| crystal | space group | system | theory | remark | result | observed |
|---|---|---|---|---|---|---|
| Zr2CO | R-3m, rhombohedral | - | LDA | - | atomic volume 12 Å³ per atom | - |
| InCuSnBi | P3m1 | - | MACE-MPA-0 (machine-learned potential) | - | C44 16.31 GPa; Poisson's ratio (Hill) 0.374; longitudinal acoustic velocity (polycrystalline average) 2.522 km s⁻¹; transverse sound velocity vt of the polycrystalline aggregate 1.132 km s⁻¹; θD^el 127.7 K | - |
| WMoN2 | C2/m, monoclinic | - | GGA-PBE | doubtful: the average over energy may be far from the value at the Fermi level itself, and can even change the other way | density of states within about 0.4 eV of the Fermi energy 0.458 states/eV per atom | - |
| β-SiC | - | ε_biax = +0.75% in the (110) plane | GFN1-xTB (tight binding) | - | energy relative to the unstrained structure 1.813 meV/atom; ⟨σ∥⟩ (tension positive) 3.410 GPa | - |
| BaTiS3 | P3m1 | - | GGA-PBEsol | - | directional harmonic mean hole mass ⟨1/mh*⟩⁻¹ 0.928 m_0 | - |
| Ca | Im-3m, cubic | - | PET-MAD-S 1.6 (machine-learned potential) | - | Voigt–Reuss–Hill shear modulus 8.33 GPa; polycrystalline Young's modulus (Hill) 21.85 GPa; C11 22.06 GPa; C12 17.94 GPa; C44 19.01 GPa; Poisson's ratio (Hill) 0.311 | Ca (Fm-3m): Young's modulus 19.5 GPa; Ca (fcc, Fm-3m): shear modulus 7.4 GPa, Poisson's ratio 0.31 (polycrystal, derived from measured elastic moduli) |
| LiMnF3 | R-3c | - | r²SCAN | not the ground state | calculated energy band gap 2.9 eV | - |
| Pb3TiZr2O9 | Cmmm, orthorhombic | - | PET-OMAD-S (machine-learned potential) | - | atomic volume 14 Å³ per atom | - |